1. I-42d CdGeAs2(110) on I-42d AgInSe2(110): r²SCAN+rVV10 with HSE06 band edges (remark: not checked against measurements) valence-band offset (CdGeAs₂ minus AgInSe₂) 0.52 eV, conduction-band offset (CdGeAs₂ minus AgInSe₂) 0.09 eV
2. spinel-type MgAl₂O₄(001)/Ag(111) interface: r²SCAN+rVV10 film–substrate separation 2.70 Å
3. Rh(111)/Mg₂Si(111) interface: r²SCAN+rVV10 shortest interatomic distance across the interface 2.40 Å, interfacial dipole 2.33 eV
4. scheelite-type BaWO₄(101)/Pd(001) interface: r²SCAN+rVV10 (remark: this method failed a lab check: a work of adhesion's change between two substrates) work of separation W_sep 0.71 J m-2, W_adh (upper limit 2 × metal surface energy) 0.71 J m-2, equilibrium contact angle 132 deg
5. As in place of Si at the interface of CoSi2(111) on Si(111), type B, 1.95×10¹⁴ per cm²: r²SCAN (remark: the contact is strongly strained; an idealized interface; this method failed its lab check) interfacial segregation energy (Si bulk reference) -0.79 eV, segregation energy from bulk CoSi₂ -1.02 eV, partition energy ΔE_part (CoSi₂ − Si) 0.23 eV
6. GaN/In₀.₀₆₂₅Al₀.₁₈₇₅Ga₀.₇₅N heterojunction, coherently strained to (0001)-oriented GaN: HSE06 + spin-orbit coupling conduction-band offset (In₀.₀₆₂₅Al₀.₁₈₇₅Ga₀.₇₅N minus GaN) 0.048 eV, calculated band gap of GaN 3.223 eV, calculated band gap of In₀.₀₆₂₅Al₀.₁₈₇₅Ga₀.₇₅N 3.314 eV
7. Hf₂Ni/AlN(0001) contact: r²SCAN with HSE06 band edges (remark: this method failed its lab check) n-type barrier height 2.62 eV, p-type barrier height 2.99 eV
8. LaOS(201)/Zn₂SnO₄(010) [spinel (110)] heterojunction: r²SCAN+rVV10 with HSE06 band edges valence-band offset (LaOS minus Zn₂SnO₄) 1.95 eV, conduction-band offset (LaOS minus Zn₂SnO₄) 1.65 eV
9. Ir(111)/GeSb₂Te₄(0001) interface: r²SCAN+rVV10 shortest interatomic distance across the interface 2.57 Å, interfacial dipole 1.10 eV
10. Nb/AlSb(110) contact: r²SCAN interfacial energy σ 0.65 J m-2
11. ScAlN₂(100) [wurtzite (11-20)]/Sb₂AsS₂(201̄) interface: r²SCAN+rVV10 work of separation W_sep 1.02 J m-2, shortest interatomic distance across the interface 2.12 Å, interfacial dipole -1.64 eV
12. P4/mmm FePt(101) on Im-3m Nb(110): r²SCAN+rVV10 work of separation W_sep 4.63 J m-2, shortest interatomic distance across the interface 2.53 Å, contact potential 0.22 eV
13. ScNiSb(110)/ZnSnAs₂(110) interface: r²SCAN+rVV10 work of separation W_sep 2.11 J m-2, shortest interatomic distance across the interface 2.38 Å, interfacial dipole -0.31 eV
14. Ge/In₀.₁₂₅Al₀.₈₇₅P₀.₆₂₅Sb₀.₃₇₅ heterojunction, coherently strained to (110)-oriented Ge: HSE06 + spin-orbit coupling (remark: this method failed a lab check: barrier for electrons) conduction-band offset (In₀.₁₂₅Al₀.₈₇₅P₀.₆₂₅Sb₀.₃₇₅ minus Ge) -0.173 eV
15. Nb₃Au₂/AlAs(001) contact: r²SCAN interfacial energy σ 0.55 J m-2
16. NiGe(101) on SnSe(100) (Pnma): r²SCAN+rVV10 with HSE06 band edges (remark: this method failed a lab check: a barrier's change between two metals on one substrate) n-type barrier height 0.30 eV, p-type barrier height 0.68 eV
17. Mg(101̄0)/GaF₃(011̄2) interface: r²SCAN+rVV10 shortest interatomic distance across the interface 1.97 Å, interfacial dipole -2.07 eV
18. interface between Ge₀.₉Ta₀.₁O₂.₀₅ and GaN: r²SCAN with hybrid band edges (remark: a learned potential made the glass) hole injection barrier 2.32 eV
19. Fm-3m Ca(100) on Pnma Ba3GeO(010): r²SCAN+rVV10 with HSE06 band edges (remark: this method failed a lab check: a barrier's change between two metals on one substrate) n-type barrier height 0.05 eV, p-type barrier height 0.53 eV
20. β-AlGaO₃/β-Al₀.₂₅Ga₁.₇₅O₃ heterojunction, coherently strained to (001)-oriented β-Al₀.₂₅Ga₁.₇₅O₃: a dielectric-dependent hybrid + spin-orbit coupling conduction-band offset (β-Al₀.₂₅Ga₁.₇₅O₃ minus β-AlGaO₃) -0.732 eV, calculated band gap of β-AlGaO₃ 6.114 eV, calculated band gap of β-Al₀.₂₅Ga₁.₇₅O₃ 5.297 eV
21. Al₀.₃₁₂₅Ga₀.₆₈₇₅As/In₀.₂₅Al₀.₇₅As₀.₆₈₇₅P₀.₃₁₂₅ heterojunction, coherently strained to (001)-oriented Al₀.₃₁₂₅Ga₀.₆₈₇₅As: HSE06 + spin-orbit coupling conduction-band offset (In₀.₂₅Al₀.₇₅As₀.₆₈₇₅P₀.₃₁₂₅ minus Al₀.₃₁₂₅Ga₀.₆₈₇₅As) -0.106 eV, valence-band offset (Al₀.₃₁₂₅Ga₀.₆₈₇₅As minus In₀.₂₅Al₀.₇₅As₀.₆₈₇₅P₀.₃₁₂₅) 0.316 eV, calculated band gap of Al₀.₃₁₂₅Ga₀.₆₈₇₅As 1.713 eV, calculated band gap of In₀.₂₅Al₀.₇₅As₀.₆₈₇₅P₀.₃₁₂₅ 1.923 eV
22. rock salt-type NaCl(110)/Al(111) interface: r²SCAN+rVV10 (remark: this method failed a lab check: a work of adhesion's change between two substrates) work of separation W_sep 0.32 J m-2, W_adh (upper limit 2 × metal surface energy) 0.32 J m-2, equilibrium contact angle 133 deg; vs experiment: Al on NaCl: work of adhesion 0.334 J/m²
23. YB₁₂/InGaAs₂(110) contact: r²SCAN interfacial energy σ 1.78 J m-2
24. AlP(110)/tetragonal PbTiO₃(100) interface: r²SCAN+rVV10 work of separation W_sep 1.25 J m-2, shortest interatomic distance across the interface 1.80 Å, interfacial dipole 1.38 eV
25. SrGe/AlSb(001) contact: r²SCAN with HSE06 band edges (remark: this method failed its lab check) n-type barrier height 0.79 eV, p-type barrier height 0.78 eV
26. Sc₃Si₅/Si(110) contact, with segregated P: r²SCAN with HSE06 band edges (remark: this method failed its lab check) n-type barrier height 0.52 eV, p-type barrier height 0.60 eV
27. monolayer HfSe2 on TaSe2: r²SCAN+rVV10 work of adhesion W_adh for rigid separation 0.262 J m-2, vertical separation dz at the interface 3.398 Å, work function Φ of the contact 5.611 eV, sheet-induced vacuum level shift -0.064 eV
28. AlAs(110)/Ge(110) heterojunction: r²SCAN+rVV10 with dielectric-dependent hybrid r²SCAN band edges (remark: this method missed its lab check) conduction-band offset (AlAs minus Ge) 0.26 eV; vs experiment: the interface of Ge with AlAs: conduction band offset 0.55 eV (AlAs's edge is the higher, 300 K)
29. monolayer BiOCl on Cu(111): r²SCAN+rVV10 with HSE06 band edges (remark: this method failed a lab check: a barrier's change between two contacts, against spectra) p-type barrier height 3.798 eV
30. La₃Hf deposited on SiO₂: r²SCAN with HSE06 band edges (remark: a learned potential made the glass; doubtful) p-type barrier height 6.059 eV
31. I41/a BaMoO4(101) on Cmcm NaAlF4(010): r²SCAN+rVV10 work of separation W_sep 0.60 J m-2, shortest interatomic distance across the interface 2.32 Å, interfacial dipole -0.86 eV
32. MgSiAs₂(101)/AgGaSe₂(101) heterojunction, coincidence cell 3: HSE06 (remark: this method missed its lab check) valence-band offset (MgSiAs₂ minus AgGaSe₂) -0.17 eV, conduction-band offset (MgSiAs₂ minus AgGaSe₂) 0.19 eV